Calculated properties

Calculations on the reaction Al-O + NH3 → Al-NH2 + H-O of one molecule with one Al-O bond in HfAl2O5 in non-crystalline form (at one 1.83 Å bond picked for a low transition state and for a low product, with the attacked Al bonded to 4 O, and the leaving O to 2 Al and 1 Hf at angles of 109° and 132° to the bond) with PBE0-D3(BJ) on r²SCAN+rVV10 geometries (remark: not checked against measurements; a learned potential made the glass; other bonds change too; the search is unsure in glasses with a metal) yield an energy of the molecule beside the bond before it reacts (relative to the free gas and the empty glass) of 0.27 eV.
Calculations on the reaction Si-Si + H2O → Si-OH + H-Si of one molecule with one Si-Si bond in Si40C44H60 model of a-SiC:H at 42 at% H (at a 2.41 Å bond chosen as representative, where the Si under attack is bound to 3 C and 1 Si and the departing Si to 3 C and 1 Si, the latter's back bonds at 100°, 104° and 118° to the bond) with r²SCAN on r²SCAN+rVV10 geometries (remark: not checked against measurements; the glass is a bond-switching model) yield an energy of the molecule beside the bond before it reacts (relative to the free gas and the empty glass) of 0.16 eV.
With r²SCAN+rVV10, we obtain for the reaction Si-H + NH3 → Si-NH2 + H2 of one molecule with one Si-H bond in a-SiCN:H (21 at.% H, Si46N32C26H28) (at a 1.47 Å scissile bond chosen as representative, where the attacked silicon has 1 H, 2 N and 1 C ligands and the leaving hydrogen binds 1 Si) (remark: not checked against measurements; the glass is a bond-switching model; this glass's gap and easiest reactions may be those of defects) an energy of the molecule beside the bond before it reacts (relative to the free gas and the empty glass) of 0.31 eV.
Calculations on the reaction Si-H + H2O → Si-OH + H2 of one molecule with one Si-H bond in Si52N56H16 model of Si-rich a-SiN:H with 13% hydrogen content (at one 1.48 Å bond picked as typical, with the attacked Si bonded to 1 H, 2 N and 1 Si, and the leaving H to 1 Si) with rev-vdW-DF2 on r²SCAN+rVV10 geometries (remark: not checked against measurements; the glass is a bond-switching model) yield an energy of the molecule beside the bond before it reacts (relative to the free gas and the empty glass) of -0.04 eV.